Calculated properties

Formula & Space group & Functional & Result \\
\hline
MnBaCsS$_{4}$ & P2$_{1}$/m & r2SCAN+rVV10 & ΔH$_{f}$ -1.4 eV per atom \\
In$_{2}$CaSi$_{2}$O$_{8}$ & P2$_{1}$/c & DFT (r2SCAN) & energy separation between the two highest valence bands 0.00 eV \\
VNb$_{14}$Ti & P4/mmm & DFT (r2SCAN) & electronic DOS at the Fermi energy 1.28 per eV per atom \\
PuMg$_{3}$Li$_{2}$O$_{6}$ & C2/m & DFT (r2SCAN) & electron effective mass 13.00 m₀ \\
AlMn$_{6}$Ge & P4/mmm & DFT (r2SCAN) & electronic DOS at the Fermi energy 0.48 per eV per atom \\
Sr2GaSiP & P21/m & r2SCAN+rVV10 & rate of change of the band gap with pressure -42.0 meV/GPa; calculated band-gap deformation potential dE_g/d ln V 1.70 eV; calculated direct-gap volume deformation potential a$_{V}$ 2.24 eV; B 40.4 GPa \\
RhNiCaP$_{2}$ & I$\bar{4}$m2 & DFT (r2SCAN) & d(log moment)/d(log volume) 5.67; B 133 GPa \\
CrMn$_{5}$O$_{8}$ & C2/m & r2SCAN+U & VB1–VB2 splitting in the spin channel of the VBM 0.01 eV \\
CrHfGe & P$\bar{6}$2m & DFT (r2SCAN) & Ge 4p orbital occupancy per atom 3.1; centre of gravity of the occupied Ge 4p states with respect to the Fermi energy -3.41 eV \\
Ni$_{2}$Ca$_{3}$P$_{3}$ & Cmcm & DFT (r2SCAN) & mean atomic volume 18 Å3/atom \\
Ag$_{4}$Mg$_{8}$Ba & I4/mmm & DFT (r2SCAN) & bulk modulus B$_{0}$ 48 GPa \\
AlTi$_{4}$C$_{3}$ & P6$_{3}$/mmc & DFT (r2SCAN) & C$_{abs}$/V of a small sphere in water (400–700 nm) 12 μm²/μm³; C$_{abs}$/V of a small sphere in water (700–1350 nm) 4.9 μm²/μm³ \\
GeV4Se8 & Imm2 & hybrid DFT (HSE06) & calculated minimum direct band gap 0.22 eV \\
ScFeBa$_{2}$O$_{5}$ & Cmc2$_{1}$ & r2SCAN+U & ΔH$_{f}$ -2.9 eV per atom \\
Hf2Ru5B2Sb & P4/mbm & DFT (r2SCAN) & calculated energy gap 0.0 eV \\
PbBi2Te2S2 & R-3m & r2SCAN+rVV10 & energy separation between the two highest valence bands 0.70 eV \\
Pt2FeGe & Fmmm & DFT (r2SCAN) & electronic DOS at the Fermi energy 0.31 per eV per atom \\
Sr$_{2}$SbAs$_{2}$ & P4/mbm & r2SCAN+rVV10 & worst-axis ρ$_{0λ}$ 31.3 ×10⁻¹⁶ Ω m² \\
AuSbS$_{3}$ & P2$_{1}$/c & r2SCAN+rVV10 & shear modulus of elasticity 10.2 GPa; Young's modulus E 25.7 GPa; negative ratio of transverse to axial strain 0.26; ρ$_{calc}$ 5.30 g/cm^3; B 16.5 GPa; universal anisotropic index 2.3 \\
ScFe2C2 & Fddd & DFT (r2SCAN) & ρ$_{calc}$ 5.83 g/cm^3 \\
Nb3O7F & Cmmm & DFT (r2SCAN) & Nb 4d orbital occupancy per atom 2.4; normalized first moment of the occupied Nb 4d projected density of states about the VBM -4.10 eV; O 2p orbital occupancy per atom 4.8; normalized first moment of the occupied O 2p projected density of states about the VBM -2.63 eV; F 2p orbital occupancy per atom 5.6; normalized first moment of the occupied F 2p projected density of states about the VBM -4.02 eV \\
Al$_{2}$BaGe$_{2}$ & Pnma & DFT (r2SCAN) & Ba 5p orbital occupancy per atom 5.9; centre of gravity of the occupied Ba 5p states with respect to the Fermi energy -14.16 eV; Al 3p orbital occupancy per atom 2.0; centre of gravity of the occupied Al 3p states with respect to the Fermi energy -4.30 eV; Ge 4s orbital occupancy per atom 1.3; centre of gravity of the occupied Ge 4s states with respect to the Fermi energy -8.87 eV \\
gudmundite (FeSbS) & - & r2SCAN shifted to the HSE06 gap & refractive index n$_{b}$ at 589 nm 4.83; refractive index approximately perpendicular to (001) at a wavelength of 589 nm 5.13; refractive index at 589 nm in a direction 6° from the a axis 5.32 \\
SnSbBS$_{4}$ & P2$_{1}$ & r2SCAN+rVV10 & V$_{zz}$ at the Sn nucleus -12.1 ×10²¹ V/m²; electric field gradient asymmetry η at the tin nucleus 0.30; V$_{zz}$ at the Sb nucleus -22.1 ×10²¹ V/m²; electric field gradient asymmetry η at the antimony nucleus 0.18; magnitude of C$_{Q}$(Sb) 290 MHz; frequency of the uppermost Sb NQR line 86.4 MHz \\